Formula  Symmetry  Functional  Remark  Formation energy from the elements [eV per atom]
YZnGa2Al4  P4/mmm  SCAN+rVV10  -  -0.26
Pt₄ZnCuAl₂  #65  PBEsol  -  -0.77
IrPt₃  #221  BLYP  doubtful: it includes the strain energy of another functional's geometry  0.15
Cd₃Zn₂Sn  #123  vdW-DF-cx  doubtful: it includes the strain energy of another functional's geometry  0.09
ZrRh₃B  #221  RPA@r2SCAN  -  -0.74
Ti₄PtS₅Se₅  #156  optB88-vdW  doubtful: it includes the strain energy of another functional's geometry  -1.14
SrMgCd2Zn2  P-3m1  optB88-vdW  -  -0.25
Ag2RaSiS4  I-42m  PBEsol  -  -0.91
Sc₆AlN₇  #71  rVV10  doubtful: it includes the strain energy of another functional's geometry  -1.88
Hf₂SnGeO₈  #65  PBEsol  -  -2.67
NaRhO₂  #227  r2SCAN  -  -1.39
In₂ZnHfN₄  #6  RPA@r2SCAN  -  -0.48
Cu2InBTeSe3  P1  PET-MAD-S 1.6 (machine-learned potential)  -  -0.28
Li₂ZrF₆  #162  r2SCAN-L  -  -3.55
Ba2PtH4  I4/mmm  PET-OMat-S (machine-learned potential)  -  -0.59
LiCuHgPbTe₄  #82  r2SCAN+SOC  -  -0.34
Nb₄C₃  #12  PBEsol  doubtful: two programs disagree under PBEsol  -0.60
Sr₂ScAg₃  #123  PBEsol  -  -0.22
ZrZnInAl  #47  MS-B86bl  -  -0.40
Sr₂TiGaN  #123  optB88-vdW  doubtful: it includes the strain energy of another functional's geometry  -0.66
In₃AlGaSb₅  #8  r2SCAN+D3(BJ)-ATM  doubtful: it includes the strain energy of another functional's geometry  -0.21
SrHfPd₂  #123  PBEsol  -  -0.61
L12 TaRh₃  #221  BEEF-vdW  -  -0.59
InBiSe  #11  r2SCAN+D3(BJ)  -  -0.39
YTeH  C2/m  rVV10  -  -0.47
SrHN  #107  LDA  -  -0.91
LaAg  #63  HSE06  -  -0.26
Ag₂CdSnS₂Se₂  #42  PBEsol  -  -0.31
BaCa₃Sn₂Bi₂  #69  HSE06  -  -0.66
Pb2InO3F  P4/nmm  r2SCAN+rVV10  doubtful: it includes the strain energy of another functional's geometry  -1.72
Zr3Nb2MoN6  P3m1  BLYP  doubtful: it includes the strain energy of another functional's geometry  -1.35
Cs₂PbZn₂S₄  #12  MACE-MPA-0+D3(BJ) (machine-learned potential)  -  -0.98